First-principles data

Within PBEsol, rhombohedral GaAl4As3Bi2 [R3m] is found to have a frequency of the lowest Γ-point optical mode (negative values denote imaginary frequencies) of 26.16 cm-1, an average lattice thermal conductivity at 300 K of 11.48 W/(m·K), a lattice thermal conductivity perpendicular to the c axis at 300 K of 14.41 W/(m·K) and an average lattice thermal conductivity of the isotopically pure crystal at 300 K of 11.49 W/(m·K).